{"compound": "gaseous GaMe(OMe)", "system": "name: methoxo(methyl)gallium", "method": "r2SCAN-D4//ωB97X-D3(BJ)", "remark": "not checked against measurements", "vertical ionization potential [eV]": 7.64, "adiabatic ionization energy (AIE) [eV]": 6.69, "electron affinity (vertical) [eV]": 0.91, "adiabatic electron affinity [eV]": 1.34, "vertical photodetachment energy of the anion [eV]": 1.58}
{"compound": "Ti5Si3", "space_group": "P63/mcm", "system": "interstitial Ti", "method": "r2SCAN", "remark": "not checked against measurements; its lowest form is Ti on Si's site plus Si interstitial; uses lower magnetic states in which it wasn't relaxed", "effective formation energy at 300 °C and exact stoichiometry [eV]": 2.74, "pair binding energy for Ti on Si's site and Si interstitial (positive means attraction) [eV]": 0.47}
{"compound": "C", "space_group": "Fd-3m", "system": "carbon vacancies, charge state +2, free-carrier scattering neglected, defect concentration 1 × 10²⁰ cm⁻³", "method": "HSE06 (partly with r2SCAN force constants) + T-matrix and Boltzmann transport", "remark": "the same calculation in r2SCAN missed its lab check on dopants that give free carriers; from a small supercell, whose images affect the defect strongly; a lower structure may have been missed; this charge state may not be the stable one", "200 K lattice thermal conductivity [W/(m K)]": 1410, "400 K lattice thermal conductivity [W/(m K)]": 531, "600 K lattice thermal conductivity [W/(m K)]": 425}
{"compound": "a-HfO₂ with a surface OH coverage of 6.7 per nm²", "system": "reaction O-H* + BuCCH → O-(BuCCH·H)* (BuCCH = 1-hexyne), 1.19 nm² of surface per supercell", "method": "rev-vdW-DF2//r2SCAN+rVV10", "remark": "not checked against measurements; one patch of a glass that a learned potential made", "adsorbed-product state energy with respect to the isolated reactants (with annealing of the surface) [eV]": -1.94}
{"compound": "the gas-phase dissociation InMe3(SMe2)⁺ → InMe3 + Me2S⁺", "method": "ωB97M-V//ωB97X-D3(BJ)", "remark": "not checked against measurements", "fragmentation energy at 0 K [eV]": 1.67}
{"compound": "electron-induced ion-pair dissociation of gaseous CF₃CF₂CHF₂ into CHF₂⁺ and C₂F₅⁻", "system": "parent molecule: 1,1,1,2,2,3,3-heptafluoropropane", "method": "ωB97M-V//ωB97X-D3(BJ)", "remark": "not checked against measurements", "thermodynamic energy threshold E_thr at 0 K [eV]": 10.59}
{"compound": "beta-Si3N4", "space_group": "P63/m", "system": "Ga on Si's site, charge 0, spin 1/2, about Cs symmetry, nucleus: Si with 4 N at 1.68 to 1.76 Å, 3.48 Å from the atom with the most spin, mean of 2 alike", "method": "PBEsol on HSE06 geometries", "remark": "the isotropic part lacks core polarization", "Fermi-contact hyperfine coupling a for silicon-29 [MHz]": 3.99, "anisotropic ²⁹Si hyperfine constant b (A∥ = a + 2b) [MHz]": -0.27}
{"compound": "amorphous In-Zn mixed oxide with a molar In-to-Zn ratio of 1:2", "system": "Zn atom (bonded to 4 O at 1.91 to 2.05 Å), defect-free, melt-quenched sample 2", "method": "LAK on r2SCAN geometries", "remark": "such values missed their lab check; a learned potential made the glass", "C_Q(⁶⁷Zn) [MHz]": 40.6}
{"compound": "amorphous silicon oxyfluoride (SiOF) whose F atomic fraction is 7% (represented by Si₃₆F₈O₆₈)", "system": "reaction Si-F + H2 → Si-H + HF of one molecule with one Si-F bond, at one 1.59 Å bond selected for a low transition-state energy, attacked Si coordinated by F (1.59 Å) and three O (1.60, 1.60 and 1.62 Å), leaving F by 1 Si", "method": "rev-vdW-DF2 on r2SCAN+rVV10 geometries", "remark": "barely checked against measurements; the glass is a bond-switching model; probably about 0.2 eV too low, to judge by coupled cluster on molecules", "barrier height ΔE‡ relative to the infinitely separated molecule and glass [eV]": 2.35, "activation energy relative to the molecule's lowest-energy state next to the bond [eV]": 2.48}
{"compound": "isolated N⁰–Co⁰ atom pair", "system": "collision: head-on, energy: CM frame, electronic state: lowest found", "method": "scalar-relativistic PBE0", "remark": "not checked against measurements", "minimum internuclear distance at a collision energy of 1 eV [angstrom]": 1.258, "minimum internuclear distance at a collision energy of 3 eV [angstrom]": 1.191, "minimum internuclear distance at a collision energy of 10 eV [angstrom]": 1.064, "minimum internuclear distance at a collision energy of 30 eV [angstrom]": 0.899, "minimum internuclear distance at a collision energy of 100 eV [angstrom]": 0.702, "minimum internuclear distance at a collision energy of 300 eV [angstrom]": 0.536}
{"compound": "gaseous tris(dimethylamido)aluminium (Al(NMe2)3)", "system": "C atom (bonded to 3 H and N; one of 6 alike), free molecule", "method": "PBEsol ΔSCF on r2SCAN+rVV10 geometries", "remark": "its lab check passed, but lacked some of these elements", "C 1s BE (vs. E_vac, one-point calibration to experiment) [eV]": 291.03, "ΔBE(C 1s) vs. gas-phase CH₄ (reference C bonded to 4 H) [eV]": 0.19}
{"compound": "PF_ads → F_ads + P_ads on NiSi₂(111), Si-terminated", "method": "r2SCAN+rVV10//rev-vdW-DF2", "remark": "not checked against measurements", "ΔE_rxn (species adsorbed separately) [eV]": -1.92}
{"compound": "amorphous In-Ga oxide (In:Ga = 3:1)", "system": "In atom (bonded to 6 O; 3.95 Å from the defect) at an O vacancy (charge +2; the missing O was bonded to 2 In and 1 Ga; nearest metals In at 2.1 Å, Ga at 2.4 Å, In at 2.8 Å, In at 3.1 Å and In at 3.5 Å)", "method": "HSE06 on r2SCAN geometries", "remark": "such values missed their lab check, which had only other elements; a learned potential made the glass; includes a lasting rearrangement of the glass; the sign means little, as η is near 1", "¹¹⁵In quadrupolar coupling constant C_Q [MHz]": -166}
{"compound": "oxygen vacancy in amorphous mixed In–Zn oxide, metal ratio In:Zn = 2:1", "system": "168-atom supercell, sample 8, E_F at the CBM, referenced to ½O₂", "method": "r2SCAN", "remark": "a learned potential made the glass; not checked against measurements", "E_form (q = +2, most stable site) [eV]": 0.83, "E_form (q = 0, most stable site) [eV]": 2.79}
{"compound": "a-SiO_x with x = 1.5 (simulation cell: Si₄₄O₆₆)", "system": "reaction Si-Si + NH3 → Si-NH2 + H-Si of one molecule with one Si-Si bond, at one 2.33 Å bond picked as typical, with the attacked Si bonded to 3 O and 1 Si, and the leaving Si to 1 O and 3 Si at angles of 104°, 108° and 114° to the bond, at the transition state", "method": "r2SCAN+rVV10", "remark": "the glass is a bond-switching model; other bonds change too; the highest of 2 saddles", "Bader atomic charge Q of the attacked silicon centre [e]": 2.97, "leaving Si Bader charge [e]": 0.94, "Bader charge on the N atom of the molecule [e]": -1.43, "Bader charge q(H) of the transferred atom [e]": -0.64}
{"compound": "Ba1 Ni2 Si2", "space_group": "Cmcm", "system": "r²SCAN geometry, b < a < c setting", "method": "LAK", "mean Fermi velocity v_F [×10⁵ m/s]": 4.95}
{"compound": "amorphous In-Zn mixed oxide with a molar In-to-Zn ratio of 1:3", "system": "Zn atom (bonded to 4 O; 2.50 Å from the defect) at interstitial H (charge +1; as a hydroxyl; nearest metals Zn at 2.4 Å, Zn at 2.5 Å, Zn at 2.6 Å, In at 2.7 Å and Zn at 2.8 Å)", "method": "r2SCAN", "remark": "such values missed their lab check; a learned potential made the glass; includes a lasting rearrangement of the glass", "C_Q(⁶⁷Zn) [MHz]": 24.6, "electric field gradient asymmetry parameter": 0.62}
{"compound": "GaN(0001), with OH on three in four of the top Ga atoms and H2O on the rest, after replacing 2.9 OH per nm² by Br", "system": "reaction OH(surface) + 1/2 Br2(g) → Br(surface) + 1/2 O2(g) + 1/2 H2(g), 1.05 nm² cell", "method": "r2SCAN+rVV10", "remark": "not checked against measurements; a rebuilt layer, which a real surface needn't reach; the polar slab has an unscreened field; the starting surface has a lower form", "avg. reaction energy, zero to current coverage [eV]": 1.33}
{"compound": "amorphous InGaZnO₄ cooled from the melt at 3 K/ps", "system": "O atom (neighbours Zn at 2.04 Å (which has 4 O), In at 2.15 Å (5 O), In at 2.18 Å (5 O), In at 2.18 Å (3 O); 2.98 Å from the defect) at an O vacancy holding one H (charge 0; as H on metal; the missing O was bonded to 3 In; nearest metals In at 2.1 Å, In at 2.1 Å, In at 2.2 Å, Zn at 2.9 Å and Ga at 3.5 Å)", "method": "r2SCAN", "remark": "a learned potential made the glass; it may ionize in a larger cell; this form is never the stable one in HSE06", "s-projected atomic spin population (PAW sphere) [electrons]": 0.008, "p-projected spin density integrated over the atomic PAW sphere [electrons]": 0.039}
{"compound": "gas-phase dissociation Ga(OSiH3)⁺ → Ga + SiH3O⁺ (rearranged)", "method": "ωB97M-V//ωB97X-D3(BJ)", "remark": "not checked against measurements", "fragmentation energy at 0 K [eV]": 1.41}
{"compound": "AlEt3 adsorbed on bare NiSi(010), in the setting Pnma, whose b is the shortest axis", "system": "coverage 0.89 × 10¹⁴ cm⁻², molecular state", "method": "rev-vdW-DF2", "remark": "may include a relaxation of the slab itself; the thin slab distorts; the surface is metastable, as it has a lower form; at best metastable, as a reacted form is lower in r2SCAN+rVV10", "minimum Al-Ni distance between adsorbate Al and surface Ni [angstrom]": 2.46}
{"compound": "amorphous mixed oxide of indium, gallium and zinc in the atomic proportions 5:1:3", "system": "H atom (neighbours In at 1.89 Å (which has 4 O), In at 2.06 Å (5 O); nearest O at 2.80 and 2.85 Å) at an O vacancy holding one H (charge +1; as H on metal; the missing O was bonded to 2 In and 1 Zn; nearest metals In at 2.1 Å, In at 2.1 Å, Zn at 2.2 Å, In at 3.2 Å and Zn at 3.2 Å)", "method": "HSE06 on r2SCAN geometries", "remark": "such values missed their lab check, which had only other elements; a learned potential made the glass", "nuclear quadrupole coupling constant C_Q of ²H [MHz]": 0.050, "electric field gradient asymmetry parameter": 0.26}
{"compound": "amorphous mixed oxide of indium, gallium and zinc in the atomic proportions 2:1:1", "system": "In atom (bonded to 6 O at 2.10 to 2.29 Å), defect-free, melt-quenched sample 6", "method": "LAK on r2SCAN geometries", "remark": "such values missed their lab check, which had only other elements; a learned potential made the glass", "¹¹⁵In quadrupolar coupling constant C_Q [MHz]": 129}
{"compound": "methylated a-SiO₂ (SiOCH model) with 2.8 Si-CH₃ and 1.4 OH per nm²", "system": "reaction O-H* + Hf(NMe2)4 → O-Hf(NMe2)3* + HNMe2 (Hf(NMe2)4 = tetrakis(dimethylamido)hafnium) at a full inhibitor layer of acetic acid (bound by AcOH + OH* → C2H3O2* + H2O; 0.7 per nm²), 1.45 nm² of surface per supercell", "method": "ωB97M-V//r2SCAN+rVV10", "remark": "not checked against measurements; one patch of a glass that a learned potential made; the slab may have a lower form", "energy change of reaction from isolated reactants to adsorbed products [eV]": -1.71, "reaction energy from the separated reactants to the separated products [eV]": -0.89}
{"compound": "wurtzite ZnO", "space_group": "P63mc", "system": "Mn on Zn's site, charge +2, spin 3/2, about Cs symmetry, nucleus: Mn with 4 O at 1.77 to 1.82 Å, part of the defect and with the most spin", "method": "r2SCAN on HSE06 geometries", "remark": "not checked against measurements", "⁵⁵Mn quadrupole coupling constant C_Q [MHz]": 64.5}
{"compound": "the reaction SiH3I* → SiH3* + I* on Mo(111)", "method": "r2SCAN+rVV10//rev-vdW-DF2", "remark": "the same calculation in rev-vdW-DF2 missed its lab check; it probably has a faster way to split; no saddle, as the path falls straight to the products; a reactant or product has no intact minimum", "top of the proposed energy profile, with the gas-phase reactant as the zero of energy [eV]": -2.62}
{"compound": "substrate-free ZrO₂ film 5 cation layers thick, cut parallel to the (-111) plane of the monoclinic P21/c crystal", "system": "uncapped, lattice free to relax in plane, pre-relaxation areas", "method": "PBEsol on r2SCAN+rVV10 geometries", "remark": "not checked against measurements", "surface energy (mean of both faces) [J/m²]": 1.0, "energy with respect to the bulk monoclinic (P21/c) phase [meV per cation]": 286.5, "magnitude of the vacuum-level step across the film [eV]": 0.00}
{"compound": "an intermediate of the gas-phase ligand exchange HfCl4 + BH3 → HfHCl3 + BH2Cl", "system": "singlet, with both the old and the new bonds", "method": "ωB97X-D3(BJ)", "Hf-Cl internuclear distance for the bond broken in going from reactants to products [angstrom]": 2.56, "MBO(Hf–Cl) for the bond broken during the reaction": 0.53, "B-H internuclear distance for the bond broken in going from reactants to products [angstrom]": 1.24, "MBO(B–H) for the bond broken during the reaction": 0.71, "r_Hf–H (bond formed during the reaction) [angstrom]": 2.17, "Mayer bond order of the new Hf–H bond made by the reaction": 0.25}
{"compound": "interstitial O in amorphous Ga-Zn oxide (Ga:Zn = 1:5)", "system": "at a site where it rests at charge 0 as a peroxide ion, with O bonded to Zn at 1.93 Å, Zn at 1.95 Å, and O bonded to Zn at 1.95 Å, Ga at 1.98 Å", "method": "r2SCAN", "remark": "a learned potential made the glass; not checked against measurements, and a related check on crystals missed; one site in one model", "(-2/0) CTL above the VBM [eV]": 0.51}
{"compound": "single Ru impurity in carbon-doped silicon oxide (SiCOH) with 25% CH₂ bridging", "system": "E_F = E_g/2 above the VBM", "method": "HSE06 on r2SCAN geometries", "remark": "not checked against measurements; the glass is a bond-switching model", "most stable charge state [e]": 0.00}
{"compound": "gaseous ZrCpMe", "system": "name: (cyclopentadienyl)(methyl)zirconium", "method": "ωB97M-V//ωB97X-D3(BJ)", "contribution of zirconium 4d atomic orbitals to the molecular orbital that loses an electron on vertical ionization [%]": 49, "contribution of zirconium 5s atomic orbitals to the molecular orbital that loses an electron on vertical ionization [%]": 44, "contribution of carbon 2p atomic orbitals to the molecular orbital that loses an electron on vertical ionization [%]": 5, "RMS radius of the orbital vacated by vertical ionization [angstrom]": 1.9}
{"compound": "boron-doped wurtzite AlN (8.33% of cation sites)", "system": "-3% biaxially strained (0001) film, disorder represented by a single Al₄₄B₄N₄₈ SQS, concerted polarization flip through the flat-layered hexagonal structure", "method": "LDA", "P_sp (half the switching charge along c) [μC cm⁻²]": 155.4}